WMoSn [I4/mmm], +1% biaxial strain in the (001) plane
functional: rev-vdW-DF2
near-Fermi-level density of states (DOS, window half-width ≈ 0.2 eV): 0.361 states/eV per atom

Pt$_{5}$Rh [P$\bar{6}$2m]
functional: LDA
remark: doubtful
near-Fermi-level density of states (DOS, window half-width ≈ 0.2 eV): 2.007 states/eV per atom

Hf2CuGa [Fm-3m]
functional: LDA
near-Fermi-level density of states (DOS, window half-width ≈ 0.2 eV): 0.295 states/eV per atom

NbO-type molybdenum mononitride
functional: PBEsol
near-Fermi-level density of states (DOS, window half-width ≈ 0.2 eV): 0.386 states/eV per atom
Drude plasma energy ħω_p averaged over directions: 5.454 eV
bulk resistivity × MFP, directional mean: 9.528 10⁻¹⁶ Ω m²

Cu$_{2}$P$_{2}$Zr [P$\bar{3}$m1], with the lattice vectors of Cu$_{2}$ZrAs$_{2}$
functional: PBEsol
near-Fermi-level density of states (DOS, window half-width ≈ 0.2 eV): 0.157 states/eV per atom

TiZrB2 [Amm2], on the lattice of TiTaB2
functional: PBEsol
near-Fermi-level density of states (DOS, window half-width ≈ 0.2 eV): 0.686 states/eV per atom
Fermi-surface average of v$_{F}$: 3.296 10⁵ m/s
Drude plasma energy ħω_p averaged over directions: 4.881 eV
bulk resistivity × MFP, directional mean: 8.779 10⁻¹⁶ Ω m²

Ga4AlN2Sb3 [R3m]
functional: rMGGAC
near-Fermi-level density of states (DOS, window half-width ≈ 0.2 eV): 0.172 states/eV per atom

V5RuGa2 [P-4m2]
functional: r²SCAN
near-Fermi-level density of states (DOS, window half-width ≈ 0.2 eV): 1.014 states/eV per atom